First-principles data

According to r2SCAN+rVV10, MnPSe4 in C2/m has an average vibrational frequency of the manganese atoms of 234 cm^-1, an average vibrational frequency of the phosphorus atoms of 255 cm^-1 and an average vibrational frequency of the selenium atoms of 146 cm^-1.
At the r2SCAN level, Y3InO6 in R-3 shows an average vibrational frequency of the yttrium atoms of 199 cm^-1, an average vibrational frequency of the indium atoms of 179 cm^-1 and an average vibrational frequency of the oxygen atoms of 403 cm^-1.
According to r2SCAN, Sr2LaCu2GaO7 in Ima2 has an average vibrational frequency of the strontium atoms of 134 cm^-1, an average vibrational frequency of the lanthanum atoms of 141 cm^-1, an average vibrational frequency of the copper atoms of 214 cm^-1, an average vibrational frequency of the gallium atoms of 247 cm^-1 and an average vibrational frequency of the oxygen atoms of 375 cm^-1.
According to r2SCAN, NbRhSi in Pnma has an arithmetic mean of the phonon frequencies of 242 cm^-1, a Debye characteristic temperature from the first moment of the phonon spectrum of 464 K, a maximum phonon gap width Δω_max of 116 cm^-1, a vibrational energy at 0 K of 45.0 meV atom⁻¹ and a specific heat c_v at 298 K of 0.294 J/g·K.
At the r2SCAN level, Y10Mn13C18 in I-43m shows an average vibrational frequency of the yttrium atoms of 176 cm^-1, an average vibrational frequency of the manganese atoms of 258 cm^-1 and an average vibrational frequency of the carbon atoms of 546 cm^-1.
At the r2SCAN level, Ba2PtHfO6 in Fm-3m shows an average vibrational frequency of the barium atoms of 113 cm^-1, an average vibrational frequency of the platinum atoms of 203 cm^-1, an average vibrational frequency of the hafnium atoms of 166 cm^-1 and an average vibrational frequency of the oxygen atoms of 412 cm^-1.
According to r2SCAN, Rb2HgO2 in I4/mmm has an average vibrational frequency of the rubidium atoms of 84 cm^-1, an average vibrational frequency of the mercury atoms of 85 cm^-1 and an average vibrational frequency of the oxygen atoms of 328 cm^-1.
At the r2SCAN+U level, 6H-A phase of Ba3NiSb2O9 shows an average vibrational frequency of the barium atoms of 99 cm^-1, an average vibrational frequency of the nickel atoms of 201 cm^-1, an average vibrational frequency of the antimony atoms of 243 cm^-1 and an average vibrational frequency of the oxygen atoms of 393 cm^-1.